Computed values

crystal & system & method & remark & energy of the slab's lowest unoccupied state relative to the vacuum level after reaction and removal of any gas-phase product [eV] \\
\hline
Si(100)-(2×1) with one Si–NH$_{2}$ and one Si–H on every dimer (same-side NH$_{2}$ ordering along the row) & reaction N-H* + AlMe3 → N-AlMe2* + CH4 (first ligand exchange), 1.18 nm² surface cell & HSE06-D3(BJ)//r2SCAN+rVV10 & its k-points omit Γ, so the gap may be too wide & -2.60 \\
a-SiO$_{2}$ slab with a surface OH concentration of 4.1 per nm² & reaction O-H* + InMe3 → O-InMe2* + CH4 (first ligand exchange), 1.45 nm² surface cell & HSE06-D3(BJ)//r2SCAN+rVV10 & one patch of a glass that a learned potential made & -1.52 \\